When a Zn atom (bonded to 4 O; 3.85 Å from the defect) at interstitial H (charge -1; as H on metal; nearest metals Ga at 1.6 Å, Ga at 2.0 Å, In at 2.6 Å, Zn at 3.5 Å and Zn at 3.5 Å) in a-InGaZnO4 model prepared by cooling at 270 K/ps is calculated with DFT-r2SCAN (remark: such values missed their lab check; a learned potential made the glass; usually not the lowest form at this charge), the quadrupole coupling C_Q of ⁶⁷Zn is 18.7 MHz and the field-gradient asymmetry η is 0.81.

We ran r²SCAN with semicore states on a Zn atom (bonded to 4 O at 2.01 to 2.18 Å) in amorphous In-Zn oxide (In:Zn = 1:3) (defect-free, quenched sample 3) (remark: such values missed their lab check; a learned potential made the glass) and found that its quadrupole coupling C_Q of ⁶⁷Zn is 52.2 MHz.

When a Zn atom (bonded to 3 O at 1.82 to 2.04 Å) in amorphous 1:1:2 indium-gallium-zinc oxide (sample 4, generated by quenching, no defect introduced) is calculated with LAK on r²SCAN geometries (remark: such values missed their lab check; a learned potential made the glass), the quadrupole coupling C_Q of ⁶⁷Zn is 48.2 MHz.

We ran LAK on r²SCAN geometries on a Zn atom (bonded to 4 O; 2.40 Å from the defect) at interstitial H (charge -1; as H on metal; nearest metals Ga at 1.6 Å, Zn at 2.4 Å, In at 2.7 Å, In at 3.3 Å and In at 3.3 Å) in amorphous 2:1:1 indium-gallium-zinc oxide (remark: such values missed their lab check; a learned potential made the glass; usually not the lowest form at this charge) and found that its quadrupole coupling C_Q of ⁶⁷Zn is -24.9 MHz.

We ran DFT-r2SCAN on a Zn atom (bonded to 5 O; 2.55 Å from the defect) at interstitial H (charge +1; as a hydroxyl; nearest metals Zn at 2.5 Å, In at 2.7 Å, Zn at 2.7 Å, In at 2.8 Å and Zn at 2.8 Å) in amorphous 3:1:1 indium-gallium-zinc oxide (remark: such values missed their lab check; a learned potential made the glass) and found that its quadrupole coupling C_Q of ⁶⁷Zn is -11.3 MHz and its field-gradient asymmetry η is 0.81.

When a Zn atom (bonded to 4 O; 2.90 Å from the defect) at interstitial H (charge -1; as H on metal; nearest metals Zn at 1.7 Å, In at 2.0 Å, Ga at 2.9 Å, Zn at 2.9 Å and Zn at 3.2 Å) in amorphous 3:1:2 indium-gallium-zinc oxide is calculated with DFT-r2SCAN (remark: such values missed their lab check; a learned potential made the glass; usually not the lowest form at this charge), the quadrupole coupling C_Q of ⁶⁷Zn is -19.7 MHz and the field-gradient asymmetry η is 0.86.

We ran HSE06 on r²SCAN geometries on a Zn atom (bonded to 3 O; to 4 O without the defect; 1.85 Å from the defect) at an O vacancy (charge 0; the missing O was bonded to 4 Zn; nearest metals Zn at 1.5 Å, Zn at 1.8 Å, Zn at 2.0 Å, Zn at 2.4 Å and Zn at 3.2 Å) in amorphous In-Zn-O with In:Zn = 1:5 (remark: such values missed their lab check; a learned potential made the glass) and found that its quadrupole coupling C_Q of ⁶⁷Zn is 17.8 MHz.

When a Zn atom (bonded to 4 O; 3.38 Å from the defect) at an O vacancy (charge +2; the missing O was bonded to 1 In, 1 Ga and 1 Zn; nearest metals In at 2.2 Å, Zn at 2.3 Å, Ga at 2.8 Å, Zn at 3.1 Å and Zn at 3.4 Å) in amorphous 1:1:4 indium-gallium-zinc oxide is calculated with HSE06 on r²SCAN geometries (remark: such values missed their lab check; a learned potential made the glass), the quadrupole coupling C_Q of ⁶⁷Zn is -12.0 MHz.

When a Zn atom (bonded to 4 O at 1.93 to 2.21 Å) in amorphous In-Ga-Zn oxide (In:Ga:Zn = 1:3:6) (defect-free, quenched sample 3) is calculated with HSE06 on r²SCAN geometries (remark: such values missed their lab check; a learned potential made the glass), the quadrupole coupling C_Q of ⁶⁷Zn is 34.2 MHz.

When a Zn atom (neighbours O at 1.93, 1.93 and 2.01 Å; H at 1.78 Å; nearest metal Zn at 2.71 Å; 1.78 Å from the defect) at an O vacancy holding one H (charge +1; as H on metal; the missing O was bonded to 4 Zn; nearest metals Zn at 1.8 Å, Zn at 1.9 Å, Zn at 1.9 Å, Zn at 2.7 Å and Ga at 3.8 Å) in amorphous Ga-Zn oxide (Ga:Zn = 1:5) is calculated with DFT-r2SCAN (remark: such values missed their lab check; a learned potential made the glass), the quadrupole coupling C_Q of ⁶⁷Zn is -15.2 MHz and the field-gradient asymmetry η is 0.39.

We ran HSE06 on r²SCAN geometries on a Zn atom (bonded to 5 O; 2.79 Å from the defect) at interstitial H (charge -1; as a hydroxyl; nearest metals In at 2.6 Å, Zn at 2.7 Å, In at 2.7 Å, In at 2.7 Å and Zn at 2.8 Å) in amorphous In-Zn-O with In:Zn = 2:1 (remark: such values missed their lab check; a learned potential made the glass; it may ionize in a larger cell; metals trap two of the electrons, and in HSE06 such forms are almost never as stable as charge +1) and found that its quadrupole coupling C_Q of ⁶⁷Zn is 4.8 MHz.

We ran LAK on r²SCAN geometries on a Zn atom (bonded to 4 O at 1.92 to 2.09 Å) in amorphous In-Zn-O with In:Zn = 1:1 (sample 4, generated by quenching, no defect introduced) (remark: such values missed their lab check; a learned potential made the glass) and found that its quadrupole coupling C_Q of ⁶⁷Zn is -23.5 MHz.